Within r2SCAN+rVV10, C4H16CaCl2N8O4 (#14) is found to have a mean electron mass of 0.99 electron masses.

CsCaYBr6 (P-31c) was studied in r2SCAN+rVV10, where its bulk over shear modulus equals 2.66, its longitudinal sound speed equals 2.18 km/s, its transverse sound speed equals 1.09 km/s, its mean sound speed equals 1.22 km/s, its Debye temperature equals 106 K and its minimum lattice thermal conductivity equals 0.21 W/(m K).

CuMg4Pd15 (#123) was studied in DFT-r2SCAN, where its nearest neighbours (Pd–Cu) equals 2.71 Å, its nearest neighbours (Pd–Pd) equals 2.71 Å and its nearest neighbours (Mg–Pd) equals 2.77 Å.

Within DFT-r2SCAN, Rb2Pu3IrO12 (C2) is found to have a states at Fermi level with spin-orbit coupling of 0.14 per eV per atom.